DFT results

* Ni2SnSe3 [P-3m1]: PBEsol+DMFT largest persistent d-electron local moment in the paramagnet 0.366 Bohr magnetons, largest instantaneous d-electron local moment 1.101 Bohr magnetons, quasiparticle mass renormalization 1.352
* MnLi2TeO6 [C2], neutral H at an interstitial site, 30-site supercell: PBEsol+DMFT largest persistent d-electron local moment in the paramagnet 3.882 Bohr magnetons, largest instantaneous d-electron local moment 3.974 Bohr magnetons
* Co2NiCu5 [Pmm2], neutral Co-on-Cu antisite (site 4 of 5), 32-atom cell: PBEsol+DMFT largest persistent d-electron local moment in the paramagnet 1.159 Bohr magnetons, largest instantaneous d-electron local moment 1.667 Bohr magnetons
* Co2Ge3O8 [C2/m], Ge-site Sn (site 2 of 2), 1 out of 6: PBEsol+DMFT largest persistent d-electron local moment in the paramagnet 2.911 Bohr magnetons, largest instantaneous d-electron local moment 2.928 Bohr magnetons
* CoNa2S2 [Ibam]: PBEsol+DMFT largest persistent d-electron local moment in the paramagnet 1.812 Bohr magnetons, largest instantaneous d-electron local moment 2.064 Bohr magnetons
* Fe3Si [P63/mmc], Si-site In, with 16.7% indium: PBEsol+DMFT largest persistent d-electron local moment in the paramagnet 1.198 Bohr magnetons, largest instantaneous d-electron local moment 2.056 Bohr magnetons
* Co2VMg [P4/mmm], neutral vanadium vacancy, 32-site supercell: PBEsol+DMFT largest persistent d-electron local moment in the paramagnet 0.300 Bohr magnetons, largest instantaneous d-electron local moment 1.862 Bohr magnetons
* CoPdNi2Te6 [R3]: PBEsol+DMFT largest persistent d-electron local moment in the paramagnet 0.149 Bohr magnetons, largest instantaneous d-electron local moment 1.354 Bohr magnetons
* Ni4SrO8 [R-3m]: PBEsol+DMFT largest persistent d-electron local moment in the paramagnet 1.680 Bohr magnetons, largest instantaneous d-electron local moment 1.774 Bohr magnetons
* Cu3Cr4LaO12 [Im-3]: PBEsol+DMFT largest persistent d-electron local moment in the paramagnet 2.248 Bohr magnetons, largest instantaneous d-electron local moment 2.611 Bohr magnetons
* Fe3CaO4 [Pm-3m]: PBEsol+DMFT largest persistent d-electron local moment in the paramagnet 3.864 Bohr magnetons, largest instantaneous d-electron local moment 3.881 Bohr magnetons
* CoCr8 [I4/mmm], (100) surface, t_film = 8.4 Å: PBEsol+DMFT largest persistent d-electron local moment in the paramagnet 4.088 Bohr magnetons, largest instantaneous d-electron local moment 4.226 Bohr magnetons
* RuAl6 [Cmcm], Mg substituting for Ru, 1 in 4: PBEsol+DMFT largest persistent d-electron local moment in the paramagnet 0.063 Bohr magnetons, largest instantaneous d-electron local moment 1.366 Bohr magnetons
* RuBa2N2 [I4/mmm]: PBEsol+DMFT largest persistent d-electron local moment in the paramagnet 0.012 Bohr magnetons, largest instantaneous d-electron local moment 1.330 Bohr magnetons
* NiLaGe [P4/nmm]: PBEsol+DMFT largest persistent d-electron local moment in the paramagnet 0.114 Bohr magnetons, largest instantaneous d-electron local moment 1.018 Bohr magnetons, quasiparticle mass renormalization 1.241
* Co2CuSrF8 [Cmmm]: PBEsol+DMFT largest persistent d-electron local moment in the paramagnet 2.936 Bohr magnetons, largest instantaneous d-electron local moment 2.947 Bohr magnetons